Within DFT-PBE, trigonal VSi3C4 (space group P3m1) (using the ZrSi3C4 cell parameters) is found to have a mean nearest-neighbor separation of 1.963 Å and a mean V-site bond distance (CN = 4) of 2.037 Å.
Within r²SCAN+rVV10, monoclinic ordered GaP0.25As0.75 (space group Pc) is found to have a formation energy of -0.45 eV atom⁻¹.
orthorhombic VNF (space group Cmmm) was studied in DFT (r2SCAN) (remark: not the ground state), where its total magnetic moment per atom equals 0.33 μB per atom.
SnSi7 (space group P-43m) (-0.5% biaxial strain in the (001) plane) was studied in DFT-PBE, where its cell volume per atom equals 22.0 Å3/atom.
Within DFT-PBEsol, tetragonal TaScSn2O6 (space group P4/mmm) (remark: doubtful: it includes the strain energy of another functional's geometry) is found to have a formation energy of -2.42 eV atom⁻¹.
hexagonal niobium monophosphide (NbP) (space group P-6m2) was studied in DFT-PBE, where its cell volume per atom equals 16.1 Å3/atom.
Within PET-OMAD-S (machine-learned potential), orthorhombic Sn2CuPt (space group Pnnm) (biaxial ε_∥ = -3%, (001) plane) is found to have a total energy per atom referenced to zero strain of 18.43 meV atom⁻¹ and a mean in-plane stress σ_∥ (positive = tensile) of -5.335 GPa.
Within MACE-MPA-0 (machine-learned potential), trigonal HfSi3C2Ge2 (space group P3m1) is found to have a formation energy of 0.03 eV atom⁻¹.
tetragonal silver tetrachloroaluminate (AgAlCl4) (space group P-42c) was studied in PET-OMat-S (machine-learned potential), where its lowest zone-center optical phonon frequency (negative if imaginary) equals 24.93 cm-1.
Within DFT (r2SCAN), ZrNb5N6 (space group R32) (+3% biaxial strain in the (10-10) plane) is found to have a cell volume per atom of 11.3 Å3/atom.
monoclinic ordered In0.5Al1.5S3 (space group Cm) was studied in DFT-PBEsol, where its formation energy equals -0.93 eV atom⁻¹.
Within AM05, an isolated sheet of SnZrS4 is found to have an electron affinity χ of 6.22 eV.